| crystal | case | functional | remark | result |
|---|---|---|---|---|
| clean TiN(100) | reaction [C6H6N]* + WCl5 → Cl* + [C6H6N]WCl4 at a full inhibitor layer of aniline (bound by aniline → C6H6N* + ½ H2; 4.5 per nm²), 1.78 nm² cell, gas at 10 Pa | transition-state theory on rev-vdW-DF2//r²SCAN+rVV10 | not checked against measurements; from a constrained structure, not a true saddle; in the adsorbed product the ligand only bridges to the surface; its electronic state is in doubt; the adsorbed precursor is ionized, so this holds only at about one per cell; the separated products may be too high; the top may be a constrained point on the way into the layer; with estimated vibrations | log10 of net reaction events per site per second at 250 °C, disregarding competing reactions -16.1; log10 of net reaction events per site per second at 400 °C, disregarding competing reactions -13.0; log10 of net reaction events per site per second at 550 °C, disregarding competing reactions -11.1 |
| clean tungsten (110) surface | reaction [C11H26NSi]* + HfCp(NMe2)3 → NMe2* + [C11H26NSi]Hf(C5H5)(NMe2)2* (HfCp(NMe2)3 = (cyclopentadienyl)tris(dimethylamido)hafnium) at a full inhibitor layer of (dimethylamino)dimethyl(octyl)silane (bound by SiMe2(nOct)(NMe2) → SiC11H26N* + CH3*; 1.3 per nm²), 1.48 nm² cell, gas at 10 Pa | transition-state theory on optB88-vdW//r²SCAN+rVV10 | not checked against measurements; from a constrained structure, not a true saddle; the final products' energy is unknown; with estimated vibrations | log10 of net reaction events per site per second at 150 °C, disregarding competing reactions -48.8; log10 of net reaction events per site per second at 250 °C, disregarding competing reactions -40.9; log10 of net reaction events per site per second at 350 °C, disregarding competing reactions -35.4 |
| clean platinum (111) surface | reaction [C2H4O]H* + MoO2Cl2 → [C2H4O]MoO2Cl* + HCl at a full inhibitor layer of ethanol (bound by EtOH → C2H5O* + ½ H2; 4.2 per nm²), 1.67 nm² cell, gas at 10 Pa | transition-state theory on r²SCAN+rVV10 | not checked against measurements; an unconfirmed saddle; the reference layer relaxed to a lower form; the separated products may be too high; with estimated vibrations | log10 of net reaction events per site per second at 550 °C, disregarding competing reactions 0.9 |
| amorphous SiO2 surface bearing 4.1 OH groups per nm² | reaction [C6H5O]* + Ru(tmm)(CO)3 → [C6H5O]Ru(tmm)(CO)2* + CO (Ru(tmm)(CO)3 = tricarbonyl(trimethylenemethane)ruthenium) at a full inhibitor layer of phenol (bound by phenol + OH* → C6H5O* + H2O; 4.1 per nm²), 1.45 nm² cell, gas at 10 Pa | transition-state theory on ωB97M-V//r²SCAN+rVV10 | not checked against measurements; from a constrained structure, not a true saddle; one patch of a glass that a learned potential made; the final products' energy is unknown; the slab has a lower form; with estimated vibrations | log10 of net reaction events per site per second at 150 °C, disregarding competing reactions -47.7; log10 of net reaction events per site per second at 250 °C, disregarding competing reactions -38.9; log10 of net reaction events per site per second at 350 °C, disregarding competing reactions -32.9 |
| bare TaN(100) (cubic, distorted) | reaction [C4H9O3P]H* + MoCl5 → [C4H9O3P]MoCl4* + HCl at a full inhibitor layer of butylphosphonic acid (bound by BuPO3H2 → PC4H10O3* + ½ H2; 5.2 per nm²), less one molecule per cell,, 1.54 nm² cell, gas at 10 Pa | transition-state theory on r²SCAN+rVV10 | not checked against measurements; a structure isn't fully relaxed; an upper limit; each molecule is taken to wait as the bound ion; from a constrained structure, not a true saddle; the adsorbed precursor is ionized, so this holds only at about one per cell; the final products' energy is unknown; the ideal slab's distortion is peculiar to this cell; the reference layer relaxed to a lower form; the true top may be higher; with estimated vibrations | log10 of net reaction events per site per second at 250 °C, disregarding competing reactions -12.3; log10 of net reaction events per site per second at 400 °C, disregarding competing reactions -7.3; log10 of net reaction events per site per second at 550 °C, disregarding competing reactions -4.1 |
| bare Mo(110) | reaction InCp → C5H4In* + H* (by C-H scission; InCp = (cyclopentadienyl)indium) at a full inhibitor layer of aniline (bound by aniline → C6H6N* + ½ H2; 2.6 per nm²), 1.54 nm² cell, gas at 10 Pa | transition-state theory on r²SCAN+rVV10 | not checked against measurements; an unconfirmed saddle; assumes that the H is carried off; the inhibitors move aside, over an unknown barrier; with estimated vibrations | log10 of net reaction events per site per second at 150 °C, disregarding competing reactions -18.0; log10 of net reaction events per site per second at 250 °C, disregarding competing reactions -14.6; log10 of net reaction events per site per second at 350 °C, disregarding competing reactions -12.2 |
| hydroxylated m-HfO2(-111) (2.3 terminal OH/nm², 2.3 bridging OH/nm²) | reaction MoO2Cl2 → MoO2Cl* + Cl* at a full inhibitor layer of butanethiol (bound by BuSH + OH* → C4H9S* + H2O; 3.8 per nm²), 1.31 nm² cell, gas at 10 Pa | transition-state theory on HSE06-D3(BJ)//r²SCAN+rVV10 | not checked against measurements; from a constrained structure, not a true saddle; in the adsorbed product the ligand only bridges to the surface; the product can fall back, so it assumes a further step that takes 1 s; the top may be a constrained point on the way into the layer; the top of the way in, as none of the reaction's own was located; with estimated vibrations | log10 of net reaction events per site per second at 250 °C, disregarding competing reactions -0.7; log10 of net reaction events per site per second at 400 °C, disregarding competing reactions -3.4; log10 of net reaction events per site per second at 550 °C, disregarding competing reactions -5.1 |
| amorphous Al2O3 with 7.2 OH per nm² | reaction O-H* + HfCl4 → O-HfCl3* + HCl at a full inhibitor layer of bis(dimethylamino)dimethylsilane (bound by SiMe2(NMe2)2 + H* → SiC4H12N* + C2H7N; 1.8 per nm²), 1.11 nm² cell, gas at 10 Pa | transition-state theory on optB88-vdW//r²SCAN+rVV10 | not checked against measurements; a lower path may exist; from a constrained structure, not a true saddle; one patch of a glass that a learned potential made; the separated products may be too high; the slab has a lower form; the top may be a constrained point on the way into the layer; with estimated vibrations | log10 of net reaction events per site per second at 150 °C, disregarding competing reactions 1.3 |
| bare Cu(111) | reaction Ru(dmpd)2 → Ru(dmpd)* + dmpd* (Ru(dmpd)2 = bis(2,4-dimethylpentadienyl)ruthenium) at a full inhibitor layer of butanethiol (bound by BuSH → C4H9S* + ½ H2; 6.1 per nm²), less one molecule per cell,, 1.48 nm² cell, gas at 10 Pa | transition-state theory on rev-vdW-DF2//r²SCAN+rVV10 | not checked against measurements; a surface atom is drawn up, over an unknown barrier; from a constrained structure, not a true saddle; its electronic state is in doubt; the final products' energy is unknown; with estimated vibrations | log10 of net reaction events per site per second at 150 °C, disregarding competing reactions -54.1; log10 of net reaction events per site per second at 250 °C, disregarding competing reactions -43.9; log10 of net reaction events per site per second at 350 °C, disregarding competing reactions -37.0 |
| clean rhodium (111) surface | reaction [C6H6N]* + MoO2Cl2 → Cl* + [C6H6N]MoO2Cl at a full inhibitor layer of aniline (bound by aniline → C6H6N* + ½ H2; 3.0 per nm²), 0.99 nm² cell, gas at 10 Pa | transition-state theory on r²SCAN+rVV10 | not checked against measurements; an unconfirmed saddle; r2SCAN+rVV10's magnetism here may be an artefact; the separated products may be too high; with estimated vibrations | log10 of net reaction events per site per second at 250 °C, disregarding competing reactions -0.7; log10 of net reaction events per site per second at 400 °C, disregarding competing reactions -0.6; log10 of net reaction events per site per second at 550 °C, disregarding competing reactions -0.4 |
| a-WO3 surface (4.1 OH nm⁻²) representing the native oxide of tungsten | reaction O-H* + HfCl4 → O-HfCl3* + HCl at a full inhibitor layer of trimethoxy(propyl)silane (bound by Si(nPr)(OMe)3 + H* → SiC5H13O2* + CH4O; 2.0 per nm²), 1.46 nm² cell, gas at 10 Pa | transition-state theory on ωB97M-V//r²SCAN+rVV10 | not checked against measurements; a higher saddle may lie on the way; an unconfirmed saddle; one patch of a glass that a learned potential made; with estimated vibrations | log10 of net reaction events per site per second at 150 °C, disregarding competing reactions -1.2; log10 of net reaction events per site per second at 250 °C, disregarding competing reactions -1.1; log10 of net reaction events per site per second at 350 °C, disregarding competing reactions -1.0 |
| Ru(0001) surface covered by disordered RuO2 with 3.8 OH/nm² (Ru native-oxide model) | reaction C2H3O2* → C2H3O* + O* at a full inhibitor layer of acetic acid (bound by AcOH + OH* → C2H3O2* + H2O; 3.8 per nm²), 1.57 nm² cell | transition-state theory on rev-vdW-DF2//r²SCAN+rVV10 | r2SCAN+rVV10 missed its lab check on layers' densities and losses; a lower path may exist; faster ways of decomposing weren't searched; its electronic state is in doubt; one patch of a glass that a learned potential made; the loss may only thin the layer; the product can fall back, so it assumes a further step that takes 1 s; the products may lie far above their lowest places; with estimated vibrations | log10 of net reaction events per site per second at 150 °C, disregarding competing reactions -16.9; log10 of net reaction events per site per second at 250 °C, disregarding competing reactions -13.6; log10 of net reaction events per site per second at 350 °C, disregarding competing reactions -11.4; log10 of net reaction events per site per second at 450 °C, disregarding competing reactions -9.8 |
| amorphous MoO3 with 4.1 OH per nm² (a model of molybdenum's native oxide), carrying the product of O-H* + MoOF4 → O-MoOF3* + HF | reaction MoOF3* + H2 → MoHF3(OH)*, 1.46 nm² cell, gas at 10 Pa | transition-state theory on HSE06-D3(BJ)//r²SCAN+rVV10 | not checked against measurements; from a constrained structure, not a true saddle; one patch of a glass that a learned potential made; the precursor's own reaction is doubtful; the product can fall back, so it assumes a further step that takes 1 s; with estimated vibrations | log10 of net reaction events per site per second at 150 °C, disregarding competing reactions -23.3; log10 of net reaction events per site per second at 250 °C, disregarding competing reactions -20.7; log10 of net reaction events per site per second at 350 °C, disregarding competing reactions -19.0; log10 of net reaction events per site per second at 450 °C, disregarding competing reactions -17.8 |
| NH2/H-terminated Si(100)-(2×1) (one of each per dimer, all NH2 on the same side of the dimer row) | reaction Ru(tmm)(CO)3 → Ru(tmm)(CO)2* + CO (Ru(tmm)(CO)3 = tricarbonyl(trimethylenemethane)ruthenium), 1.18 nm² cell, gas at 10 Pa | transition-state theory on rev-vdW-DF2//r²SCAN+rVV10 | this method missed its lab check on sticking probabilities | log10 of net reaction events per site per second at 150 °C, disregarding competing reactions -15.2; log10 of net reaction events per site per second at 250 °C, disregarding competing reactions -12.3; log10 of net reaction events per site per second at 350 °C, disregarding competing reactions -10.3; log10 of net reaction events per site per second at 450 °C, disregarding competing reactions -8.8 |
| amorphous Si3N4 with 4.3 NH2 and 4.3 NH per nm² | reaction N-H* + Ru(EtCp)(dmpd) → N-Ru(dmpd)* + EtCpH (Ru(EtCp)(dmpd) = (2,4-dimethylpentadienyl)(ethylcyclopentadienyl)ruthenium) at a full inhibitor layer of acetic acid (bound by AcOH + NH2* → C2H3O2* + NH3; 4.3 per nm²), 1.16 nm² cell, gas at 10 Pa | transition-state theory on ωB97M-V//r²SCAN+rVV10 | not checked against measurements; a spectator ligand has slipped on or left its metal; its edge-sharing tetrahedra may be unusually reactive; one patch of a glass that a learned potential made; the slab has a lower form; with estimated vibrations | log10 of net reaction events per site per second at 150 °C, disregarding competing reactions -35.7; log10 of net reaction events per site per second at 250 °C, disregarding competing reactions -29.3; log10 of net reaction events per site per second at 350 °C, disregarding competing reactions -24.9 |
| hydroxylated monoclinic ZrO2(-111), with 4.5 bridging OH per nm², carrying the product of O-H* + Mo(NtBu)2(NMe2)2 → O-Mo(NtBu)2(NMe2)* + HNMe2 | reaction Mo(NtBu)2(NMe2)* + H2 → MoH(NtBu)(NHtBu)(NMe2)*, 1.33 nm² cell, gas at 10 Pa | transition-state theory on r²SCAN+rVV10 | not checked against measurements; the product can fall back, so it assumes a further step that takes 1 s; with estimated vibrations | log10 of net reaction events per site per second at 150 °C, disregarding competing reactions -17.4; log10 of net reaction events per site per second at 250 °C, disregarding competing reactions -14.3; log10 of net reaction events per site per second at 350 °C, disregarding competing reactions -13.8; log10 of net reaction events per site per second at 450 °C, disregarding competing reactions -13.6 |